Simulation summary

- Mo2ZrSiC4 [P3m1, no. 156]: DFT-PBEsol (remark: without LO-TO splitting) maximum zone-center phonon frequency (no LO-TO splitting) 753 1/cm
- low-pressure Mg3BN3, arsenic incorporated on the nitrogen sublattice (5-fold site), 1 out of 24: DFT-r2SCAN energy of substitution 3.11 eV
- Pb7S5Se2(010) [P-1, no. 2], t_film = 8.5 Å: DFT-r2SCAN E_vac − E_VBM 4.57 eV
- AgPt [P-3m1, no. 164]: DFT-r2SCAN average volume per atom 16.1 A^3/atom